Computed values

When an O vacancy with added 2 F near the interface of amorphous HfO2 on amorphous Al2O3 (0.1 Å into the amorphous Al2O3 from interface 1) is calculated with HISS (remark: one site in one model; a metastable level in HSE06; includes a wider rearrangement of the stack; involves a charge at which the stack's own anions bond to each other; its depth differs with its charge; the same calculation in HSE06 missed its lab check), the transition level above valence band of amorphous HfO2 (+2/+1) is 2.09 eV.

When V_O–N complex near the a-HfO2/a-SiO2 interface (1.2 Å into the amorphous HfO2 from interface 1) is calculated with HISS (remark: one site in one model; a metastable level in HSE06; includes a wider rearrangement of the stack; the same calculation in HSE06 missed its lab check), the transition level above valence band of amorphous HfO2 (+2/+1) is 3.09 eV and the transition level above valence band of amorphous HfO2 (+1/0) is 2.39 eV.